{"formula": "gaseous CCl2BrI⁻", "case": "doublet, anion of: bromodichloroiodomethane", "xc": "ωB97X-D3(BJ)", "ZPE correction [eV]": 0.186, "minimum harmonic frequency ω_min [1/cm]": 60, "highest normal-mode frequency (harmonic) [1/cm]": 793}
{"formula": "Ru(0001) with a quarter monolayer of atomic oxygen adsorbed at hcp hollows in a (2×2) arrangement", "case": "C atom (bonded to 3 H and Si; one of 3 alike) of intact adsorbed SiMe3F, coverage 0.99 × 10¹⁴ cm⁻²", "xc": "r2SCAN ΔSCF on r2SCAN+rVV10 geometries", "remark": "not checked against measurements", "initial-state part of the C 1s shift (relative to C bonded to 3 H and Si in gaseous SiMe3F, after adding the adsorbate-free surface's work function) [eV]": 0.91}
{"formula": "alpha-quartz silica", "case": "complex formed by interstitial O and P incorporated on the Si sublattice, charge 0, spin 1/2, about C2 symmetry, nucleus: Si with 4 O at 1.60 to 1.64 Å, 4.04 Å from the atom with the most spin, mean of 2 alike", "xc": "PBEsol on HSE06 geometries", "site spin magnetisation (Voronoi-cell integration) [electrons]": 0.000}
{"formula": "α-silicon nitride", "sg": "P31c", "case": "Na incorporated on the Si sublattice, Wyckoff 6c, CN = 4 (N), d_avg = 1.74 Å", "xc": "DFT-r2SCAN", "number of unpaired electrons in the +3 charge state": 0.0, "number of unpaired electrons in the +1 charge state": 0.0, "number of unpaired electrons in the 0 charge state": 1, "number of unpaired electrons in the -1 charge state": 0.0, "number of unpaired electrons in the -2 charge state": 1, "number of unpaired electrons in the -3 charge state": 0.0}